r²SCANh run on LuAu2ScS4 (Pmc21, No. 26) finished: computed Eg^dir = 2.61 eV, computed Eg (with SOC) = 2.51 eV, ρ_calc = 7.09 g/cm^3, E_hull (compound itself excluded from the hull) = 54 meV atom⁻¹
r²SCAN+D4 run on 2H-WS2 (P63/mmc) finished: ρ_calc = 7.53 g/cm^3, E_hull (compound itself excluded from the hull) = -921 meV atom⁻¹; vs measured: density 7.5 g/cm³ (C7)
DFT-r2SCAN run on Cs2KFeF6(210) surface (Fm-3m, No. 225) finished: surface energy σ = 0.45 J/m²
Boltzmann equation in r²SCAN+rVV10 run on ordered SnSe0.5S0.5 (Pmc21, No. 26), temperature: 300 finished: directionally averaged lattice thermal conductivity κL at room temperature from the r2SCAN phonon BTE = 1.78 W m-1 K-1, worst-direction phonon thermal conductivity kph at room temperature (Boltzmann transport, r2SCAN) = 1.10 W m-1 K-1, max-to-min anisotropy ratio of the phonon thermal conductivity at room temperature from r²SCAN BTE calculations = 2.69, average relative linewidth ⟨Γ/ω⟩ at room temperature from the r2SCAN phonon Boltzmann equation = 2.10 %, off-diagonal share of the lattice thermal conductivity at room temperature from r2SCAN Boltzmann transport = 4.74 %